Simulation summary

r2SCAN+rVV10 gives an F atom (bonded to Si of the surface; one of 2 alike) of reacted XeF2 (split into Xe (with no bond to the surface) and 2 × F (on Si)) on H-covered Si(100)-p(2×1) with all dimers doubly occupied (one H per dimer Si) (surface concentration Γ = 0.85 nm⁻²) (remark: other products may be lower) a d(F–Si_surf) of 1.62 angstrom and a height z (z = 0 at the top heavy atom of the adsorbate-free surface) of 0.7 angstrom. r2SCAN+rVV10 predicts that an F atom (bonded to Si of the surface) of reacted ClF3 (split into ClF (with no bond to the surface), CH3F (with CH3 from the slab, with no bond to the surface) and F (on Si)) on (101) face of alpha-cristobalite (SiO₂) bearing 4.9 silicon-bonded CH₃ groups per square nanometer (surface concentration Γ = 0.61 nm⁻²) (remark: other products may be lower) has a d(F–Si_surf) of 1.61 angstrom and a height z (z = 0 at the top heavy atom of the adsorbate-free surface) of -0.8 angstrom.